Experimentally, Sb2Te3 (rhombohedral, R-3m) has a formation enthalpy of -56.5 kJ/mol (298 K). rev-vdW-DF2 gives antimony telluride (space group Fmm2) an energy of formation of -0.1 eV/atom.
PET-OMat-S (machine-learned potential) predicts that GePdPt3Si3 (space group R3m) has an energy of formation of -0.4 eV/atom.